Computed values

According to r2SCAN, Au4Si4Y3 [Immm, no. 71] has a wavelength of the dip in reflectivity of 400 nm and a minimum reflectance of the dip of 49 %.

At the r2SCAN+rVV10 shifted to the HSE06 gap level, Li2PaBr6 [P-31c] shows a long-wavelength index of refraction of 1.81, an optical dielectric constant of 3.29, a refractive index n (λ = 589 nm) of 1.85, a static electronic birefringence of 0.034, a double refraction for 589 nm light of 0.038 and a νd of 37.

According to r2SCAN+rVV10 shifted to the HSE06 gap, CdSe2Zn [R3m, no. 160] has a long-wavelength index of refraction of 2.49, an optical dielectric constant of 6.21, a refractive index n (λ = 589 nm) of 2.73, a static electronic birefringence of 0.030, a double refraction for 589 nm light of 0.108 and a photon energy at which the direct absorption coefficient reaches 1 μm⁻¹ of 1.78 eV.

At the r2SCAN level, Cs3I6La [P42/m, no. 84] shows an electronic band gap at the r2SCAN level without SOC of 3.71 eV.